Computed values

r²SCAN gives VTi2ScO6 [R3] (R3-ordered, unlike-pair fraction 62%) a net magnetic moment μ of 0.31 Bohr magnetons per atom.